formula & space group & case & experiment & method & remark & result \\
\hline
tetragonal Ga$_5$Mn$_2$ & P4/mbm & (100) surface, thickness t = 4.3 Å & - & r²SCAN & doubtful: it includes the strain energy of another functional's geometry & surface energy σ 1.27 J/m² \\
Pt5PdCo6 & Immm & - & - & r²SCAN & doubtful: the cells may be in different spin or electronic states, so their differences needn't come from the stated change & D$_{calc}$ 14.92 g/cm3; mean NN distance 2.643 Å; lattice parameter a 3.784 Å; lattice parameter b 7.459 Å; c-axis length 11.32 Å \\
SrCaNb2O6 & I-42m & - & - & HSE06 & doubtful: it includes the strain energy of another functional's geometry & enthalpy of formation -2.84 eV atom⁻¹ \\
orthorhombic Ti$_5$GeSi$_2$ & Ama2 & neutral Si$_{i}$ center, 32-atom supercell, elemental reference states & - & r²SCAN & - & formation enthalpy -0.22 eV \\
VNiGa & I4mm & (110) surface, 11.3 Å film & - & r²SCAN & - & mean NN distance 2.432 Å; separation of the film's two opposite outermost atomic planes 9.917 Å; shortest interatomic distance d$_{min}$ 2.342 Å \\
orthorhombic Al$_2$BaS$_4$ & Cccm & - & Al2BaS4 (cubic, Pa-3): band gap 4.1 eV & HSE06 & - & theoretical band gap 4.81 eV \\
orthorhombic Co$_5$MoTi$_6$ & Immm & - & - & PBEsol & - & lattice parameter a 4.190 Å; lattice parameter b 5.961 Å; c-axis length 12.56 Å; D$_{calc}$ 7.175 g/cm3; mean NN distance 2.537 Å; shortest interatomic distance d$_{min}$ 2.519 Å \\
BaMg2S3 & Immm & - & - & r²SCAN & - & enthalpy of formation -1.92 eV atom⁻¹ \\
Nb2NiSi2 & Immm & neutral Nb vacancy, 35-atom cell & - & HSE06 & - & D(E) averaged from about 0.4 eV below to about 0.4 eV above E$_F$ 0.289 states/eV per atom \\
chalcopyrite AlCuSe$_2$ & - & As$_{Cu}$ center, As doping level: 25% & - & HSE06 & - & lattice parameter a 5.778 Å; c-axis length 10.96 Å; doped-site bond distance d$_{avg}$, averaged over the 4 nearest neighbours 2.646 Å; volumetric strain based on volume per atom 3.933 % \\
hexagonal Sn$_2$RhIrMg$_4$ & P$\bar{6}$m2 & neutral V$_{Sn}$ center (next to 3 Rh), supercell size: 32 atoms & - & PBEsol & - & D(E) averaged from about 0.4 eV below to about 0.4 eV above E$_F$ 0.443 states/eV per atom \\
NbOBr3 & P-421m & Se substituting for Br (1-fold site), 1 in 24 & - & r2SCAN+D3(BJ) & - & theoretical energy of the lowest unoccupied state relative to the highest occupied state 0.704 eV \\
Hg2Zn3Se3Te2 & Cm & - & - & Stillinger-Weber (force field) & - & volume 26.9 Å3/atom \\
cubic ordered SrTa$_{0.5}$Nb$_{0.5}$O$_3$ & Fm$\bar{3}$m & - & - & r²SCAN & - & volume 13.2 Å3/atom \\
tetragonal AuRuTi$_2$ & P4/mmm & (110) surface, thickness t = 8.6 Å & - & r2SCAN+SOC & - & surface energy σ 1.82 J/m² \\
rhombohedral ordered Ga$_{1.5}$Al$_{1.5}$BP$_4$ & R3m & N$_{P}$ center (site 1 of 8), 1 out of 24 & - & LDA & doubtful: it includes the strain energy of another functional's geometry & substitutional energy -0.01 eV \\